Calculated properties

Calculations on CuLa₃GeSe₇ (space group P6₃, #173) with r2SCAN yield a magnetic moment of 0.00 μB/atom.
Calculations on delafossite copper gallium oxide with r²SCAN+rVV10 yield a magnetic moment of 0.00 μB/atom.
With r2SCAN, we obtain for Bi₂Ba₄Sb₂O₁₁ (space group Pm, #6) a magnetic moment of 0.00 μB/atom.
Calculations on PtTc₆W (space group Fm3̄m, #225) with r²SCAN+rVV10 yield a magnetic moment of 0.00 μB/atom.
With r2SCAN, we obtain for Pb₂GaPt₂ (space group P3̄m1, #164) a magnetic moment of 0.00 μB/atom.
With r²SCAN+rVV10, we obtain for CdSn2Te4 (space group R-3m) a magnetic moment of 0.00 μB/atom.
Calculations on Cu₂KS₂ (space group I4/mmm, #139) with PBE yield a magnetic moment of 0.00 μB/atom.
With r2SCAN, we obtain for barium metaplumbate (space group Pnma, #62) a magnetic moment of 0.00 μB/atom.
Calculations on Ni₂RaSi₂ (space group Cmcm, #63) with r²SCAN+rVV10 yield a magnetic moment of 0.00 μB/atom.
Calculations on ThBi₂O₄Cl₂ (space group I4/mmm, #139) with r²SCAN+D4 yield a magnetic moment of 0.00 μB/atom.
Calculations on NaTaTe2 (space group P31m) with r²SCAN+rVV10 yield a magnetic moment of 0.00 μB/atom.
With r²SCAN+rVV10, we obtain for Hf₂KN₃ (space group P3̄m1, #164) a magnetic moment of 0.00 μB/atom.
Calculations on InAuNi₄ (space group F4̄3m, #216) with PBE yield a magnetic moment of 0.00 μB/atom.
With r²SCAN+rVV10, we obtain for iron oxychloride (space group P3̄m1, #164) a magnetic moment of 0.00 μB/atom.
Calculations on RuB4S4 (space group P1) with r2SCAN yield a magnetic moment of 0.00 μB/atom.
With r2SCAN, we obtain for BiPd₆Ca (space group P4/mmm, #123) a magnetic moment of 0.00 μB/atom.
With r²SCAN+rVV10, we obtain for BiSb3Se6 (space group Pmn21) a magnetic moment of 0.00 μB/atom.
Calculations on InGaF6 (space group R-3) with r2SCAN yield a magnetic moment of 0.00 μB/atom.
With r²SCAN+rVV10, we obtain for LaHTe (space group P63/mmc) a magnetic moment of 0.00 μB/atom.
Calculations on Sn₃Th₅ (space group I4/mcm, #140) with PBE yield a magnetic moment of 0.00 μB/atom.
With r2SCAN, we obtain for SnPtLiNa (space group F4̄3m, #216) a magnetic moment of 0.00 μB/atom.
Calculations on Tl₅OBr₃ (space group I4/mcm, #140) with r²SCAN+rVV10 yield a magnetic moment of 0.00 μB/atom.
Calculations on YbNi2B2C (space group I4/mmm) with r2SCAN yield a magnetic moment of 0.00 μB/atom.
Calculations on Rb3SbTe4 (space group R3c) with r²SCAN+rVV10 yield a magnetic moment of 0.00 μB/atom.
Calculations on ThCoGe2Si (space group I4mm) with r2SCAN yield a magnetic moment of 0.00 μB/atom.
Calculations on RuTa₈Lu (space group P4/nmm, #129) with r2SCAN yield a magnetic moment of 0.00 μB/atom.
Calculations on CuThGeP (space group P4/nmm, #129) with r2SCAN yield a magnetic moment of 0.00 μB/atom.
With r²SCAN+rVV10, we obtain for Tl2TiTeO6 (space group R3) a magnetic moment of 0.00 μB/atom.
Calculations on Ga₅In₃Hg₄S₁₆ (space group I4̄, #82) with r2SCAN yield a magnetic moment of 0.00 μB/atom.
With r2SCAN, we obtain for Ti2Hg4N (space group P-3m1) a magnetic moment of 0.00 μB/atom.
Calculations on Pd₃H₄ (space group Fm3̄m, #225) with r²SCAN+rVV10 yield a magnetic moment of 0.00 μB/atom.
Calculations on LiLuO2 (space group Pnma) with r2SCAN yield a magnetic moment of 0.00 μB/atom.